First-principles data

r2SCAN+rVV10 gives ZrTiAs (Pnma) a formation energy of -1.1 eV per atom.

HSE06 predicts that LiMoS2 (P-1, No. 2) has a theoretical minimum direct energy gap of 1.64 eV.

PBEsol gives the Y3In (0001) surface (P63/mmc, No. 194) a surface energy per unit area of 1.1 J/m^2.

r2SCAN predicts that Ca3Au4Ga4 (Immm) has a theoretical E_g of 0.0 eV.

r2SCAN+rVV10 gives Ca4Bi3 (I-43d) a bulk modulus K of 39 GPa.

r2SCAN predicts that the (331) surface of Sb5Se8 (F-43m) (remark: perhaps lowered by a distortion) has a surface energy per unit area of 0.1 J/m^2.

r2SCAN predicts that YGa (Pm-3m, No. 221) has a ρ of 5.81 g/cm³, an energy relative to competing phases of 118 meV atom⁻¹, an atomization energy per atom of 4.13 eV per atom and a N(E_F) of 0.38 per eV per atom.

G0W0 from r2SCAN gives Ca4MgO5 (I4) a theoretical smallest vertical QP gap minus fundamental QP gap (G₀W₀ without e–h interaction) of 0.00 eV.

r2SCAN+rVV10 gives AgCdZnGaS4 (I-4, No. 82) a theoretical E_g of 1.7 eV.

r2SCAN+rVV10 gives UBr3F (C2/m, No. 12) (remark: the magnetic order is undecided) a largest site-resolved magnetic moment of 1.55 μ_B, a spontaneous magnetization of 0.16 T and an E(lowest non-FM order) − E(FM) of 0.0 meV per magnetic atom.

RPBE gives RuIr2Te6 (C2/m, No. 12) (remark: +1.30 eV on another face) a RPBE adsorption energy of O of 1.839 eV.

r2SCAN+rVV10 predicts that Y5AgTe4 (I4/m) has a mean atomic volume of 28 Å^3/atom.

r2SCAN gives Li3Nb6O11 (P-3m1) (remark: the magnetic order is undecided) a largest site-resolved magnetic moment of 0.17 μ_B, a spontaneous magnetization of 0.15 T, an absolute spin polarisation at the Fermi level of 95 % and an E(lowest non-FM order) − E(FM) of 0.0 meV per magnetic atom.

r2SCAN+rVV10, averaged at 300 K gives Ga3AlO6 (R-3, No. 148) a ⟨m_h*⟩ of 4.04 m0.

r2SCAN predicts that Sc5Se6 (C2/m, No. 12) has an elongation of the equilibrium crystal shape of 1, a Wulff shape flatness of 1, a largest {hkl} Wulff area fraction of 67 %, a mean surface energy of the equilibrium morphology of 0.498 J/m^2, an E_form (5 nm NP) of -1.840 eV per atom and an ECS sphericity of 0.81.

r2SCAN gives PbGe7 (P-43m, No. 215) a rigidity modulus of 43 GPa and a Young's modulus of 104 GPa.